DFT results

With HSE06 hybrid DFT, we obtain for Mg5Se4S [Immm] a computed bandgap of 2.7 eV.

Calculations on Sn3BaS4 [Pm] with HSE06 hybrid DFT yield a computed bandgap of 1.3 eV.

Calculations on MoCu6O8 [R-3] with r²SCAN+U+rVV10 yield a computed bandgap of 1.1 eV.

Calculations on Al2Ca5Si3O14 [P1] with HSE06 hybrid DFT yield a computed bandgap of 5.8 eV.

Calculations on Mo15S19 [P63/m] with r2SCAN meta-GGA yield a computed bandgap of 0.0 eV.

Calculations on Sc4GeN3 [P63/mmc] with HSE06 hybrid DFT yield a computed bandgap of 0.0 eV.

Calculations on SrGe6N8 [Imm2] with HSE06 hybrid DFT yield a computed bandgap of 4.2 eV.

With r2SCAN meta-GGA, we obtain for Hf2CoAs [P21/m] a computed bandgap of 0.0 eV.

Calculations on Sr3B2S6 [C2/c] with HSE06 hybrid DFT yield a computed bandgap of 3.3 eV.

With r2SCAN meta-GGA, we obtain for GaCo5Mn6 [Cmmm] a computed bandgap of 0.0 eV.

As measured, ZnMoO4 (P2/c) has a band gap of 3.22 eV (wolframite). With HSE06 hybrid DFT, we obtain for zinc molybdenum oxide [P2/c] a computed bandgap of 3.6 eV.

Calculations on lithium sulfocyanate [Pnma] with HSE06 hybrid DFT yield a computed bandgap of 4.7 eV.

With HSE06 hybrid DFT, we obtain for HfSr2S4 [Pbam] a computed bandgap of 2.4 eV.

With r2SCAN meta-GGA, we obtain for Sc2Sb [P4/nmm] a computed bandgap of 0.0 eV.

Calculations on HgAu2SiSe2S2 [C2] with HSE06 hybrid DFT yield a computed bandgap of 2.3 eV.

With HSE06 hybrid DFT, we obtain for Ba2PdAs2O8 [C2/m] a computed bandgap of 3.7 eV.

With r2SCAN meta-GGA, we obtain for W4MoO12 [I4/mmm] a computed bandgap of 0.0 eV.

With r²SCAN+U+rVV10, we obtain for VTcOF5·4H2O [P21] a computed bandgap of 1.0 eV.

Calculations on NbCu3O4 [I-42m] with HSE06 hybrid DFT yield a computed bandgap of 1.4 eV.

Calculations on Zn2Sb2O7 [Fd-3m] with HSE06 hybrid DFT yield a computed bandgap of 3.2 eV.

With r2SCAN meta-GGA, we obtain for dipotassium diselenide [P-62m] a computed bandgap of 1.1 eV.

Calculations on ScSBr [Pmmn] with HSE06 hybrid DFT yield a computed bandgap of 3.2 eV.

With r²SCAN+rVV10, we obtain for InZnSbSe [R3m] a computed bandgap of 0.0 eV.

With HSE06 hybrid DFT, we obtain for double perovskite MoMnBa2O6 a computed bandgap of 2.3 eV.

Calculations on Ag2HgSiSeS3 [Cm] with HSE06 hybrid DFT yield a computed bandgap of 1.4 eV.

In the lab, YSe (Fm-3m) shows a band gap of 0 eV (a metal, no gap). Calculations on rock-salt yttrium monoselenide with r2SCAN meta-GGA yield a computed bandgap of 0.0 eV.

Calculations on Al2SiTe [I-42d] with HSE06 hybrid DFT yield a computed bandgap of 1.6 eV.

With HSE06 with spin-orbit coupling, we obtain for Bi8Se3 [R-3m] a computed bandgap of 0.0 eV.

Calculations on L10 PdMn [P4/mmm] with r2SCAN meta-GGA yield a computed bandgap of 0.0 eV.

With G0W0 with spin-orbit coupling, we obtain for InAsTe3 [Cmc21] a computed bandgap of 0.5 eV.

With PBE0, we obtain for GaV3O8 [Cm] a computed bandgap of 3.0 eV.

With r2SCAN meta-GGA, we obtain for GaSc3C [Pm-3m] a computed bandgap of 0.0 eV.